- Y3Pd2Al9 (Immm, No. 71): r²SCAN volume-normalised absorption cross-section of a small spherical particle in water over 400–700 nm 13 μm²/μm³, volume-normalised absorption cross-section of a small spherical particle in water over 700–1350 nm 3.9 μm²/μm³
- Ca2AgGe2 (P4/mbm): r²SCAN volume-normalised absorption cross-section of a small spherical particle in water over 400–700 nm 19 μm²/μm³, volume-normalised absorption cross-section of a small spherical particle in water over 700–1350 nm 5.4 μm²/μm³
- Y2AuAl2 (C2/m, No. 12): r²SCAN volume-normalised absorption cross-section of a small spherical particle in water over 400–700 nm 22 μm²/μm³, volume-normalised absorption cross-section of a small spherical particle in water over 700–1350 nm 6.3 μm²/μm³
- Er3Rh3Ga8 (Immm, No. 71): r²SCAN volume-normalised absorption cross-section of a small spherical particle in water over 400–700 nm 13 μm²/μm³, volume-normalised absorption cross-section of a small spherical particle in water over 700–1350 nm 5.6 μm²/μm³